Crystal & Symmetry & Theory & ⟨d⟩ from the Mg site to its 17 NNs [Å] \\
\hline
monoclinic Mg$_{2}$ZnAl$_{6}$ & C2/m & DFT-r2SCAN & 3.254 \\